Calculated properties

ordered In0.25Al0.75As in #215, palladium on the indium site, alloy with an ordered atomic arrangement / r2SCAN meta-GGA (remark: this charge state isn't settled) / nearest-neighbor Pd-As distance (charge state +1): 2.45 Å / displacement of Pd from the lattice site in charge state +1: 0.14 Å / nearest-neighbor Pd-As distance (charge state 0): 2.49 Å / displacement of Pd from the lattice site in charge state 0: 0.01 Å / nearest-neighbor Pd-As distance (charge state -1): 2.47 Å / displacement of Pd from the lattice site in charge state -1: 0.14 Å
4H-SiC in #186, vacancy–scandium complex (Va_C–Sc_Si), 4H polytype, charge 0, spin 1/2, on the hexagonal site of C and the quasi-cubic site of Si, about Cs symmetry, nucleus: Si with 4 C at 1.88 to 1.89 Å, 6.28 Å from the atom with the most spin, mean of 2 alike / DD-PBE0 on HSE06 geometries (remark: the isotropic part lacks core polarization) / isotropic part of the ²⁹Si hyperfine tensor: -14.4 MHz / anisotropic ²⁹Si hyperfine constant b (A∥ = a + 2b): -1.16 MHz
baddeleyite (ZrO2), tantalum–nitrogen complex (Ta_Zr–N_O), charge +1, spin 1/2, on the O site with 3 Zr at a mean 2.09 Å, about C1 symmetry, nucleus: O with 1 Ta at 2.20 Å and 3 Zr at 2.20 to 2.30 Å, 2.84 Å from the atom with the most spin / r2SCAN on HSE06 geometries (remark: this charge is never the stable one; in a test radical the isotropic part was over 25% off the all-electron value) / ¹⁷O A_iso: -9.50 MHz / anisotropic ¹⁷O hyperfine coupling constant b (A∥ = a + 2b): -4.22 MHz
gaseous Te(OH)(OiPr), name: hydroxo(isopropoxo)tellurium / G0W0@ωB97X-D3(BJ)//ωB97X-D3(BJ) / binding energy of occupied level 1, counted from the highest, with levels of like energy grouped: 8.2 eV